AM05+U gives Cd₄ZnMgO₆ in #8 an electron effective mass m* of 0.11 m_0.

PBE gives a two-dimensional (2D) nanosheet of ZnPtO₂ in #129 (3 ML) (remark: doubtful: the result may have an error that comes from the set-up or the analysis) an electron effective mass m* of 0.15 m_0.

PBE gives ZnTlY₃As₃P in #160 an electron effective mass m* of 0.71 m_0.

PBEsol gives Zr₃Hf₃Si₂O₁₆ in #22 an electron effective mass m* of 1.98 m_0.

rev-vdW-DF2 predicts that H5P3O10 in P-1 has an electron effective mass m* of 0.54 m_0.

PBE+D4 gives Cd₄MgSe₃Te₂ in #160 an electron effective mass m* of 0.07 m_0.

TASK gives Y₂O₂Se in #139 (remark: doubtful) an electron effective mass m* of 5.92 m_0.

mBJ gives Hf₂SrBaO₆ in #121 an electron effective mass m* of 0.69 m_0.